Simulation summary

Calculations on the (110) surface of Y5Ir4In in P4/mmm (4.7 Å film) with r2SCAN meta-GGA (remark: doubtful) yield a density of states within about 0.2 eV of the Fermi level of 0.514 states/eV per atom.
With r2SCAN meta-GGA, we obtain for neutral interstitial aluminum (Alᵢ) in AlInP₂ in #39 (32-atom supercell) a largest shift of a host atom of 0.183 Å.